First-principles data

[HSE06] aluminum nitride (AlN), (H_i + Ti_Al) complex, charge -1, spin 1/2, about Cs symmetry, nucleus: Al with 4 N at 1.83 to 1.91 Å, 3.17 Å from the atom with the most spin, mean of 2 alike (remark: the sign means little, as η is near 1): quadrupole coupling constant C_Q(²⁷Al) = 3.35 MHz, electric field gradient asymmetry parameter = 0.91
[PBEsol on HSE06 geometries] alpha-Al2O3 (R-3c), Mo on Al's site, charge -1, spin 1, about C3 symmetry, nucleus: Al with 6 O at 1.88 to 2.00 Å, 2.53 Å from the atom with the most spin: quadrupole coupling constant C_Q(²⁷Al) = -1.24 MHz, Voronoi spin population of the atom = -0.006 electrons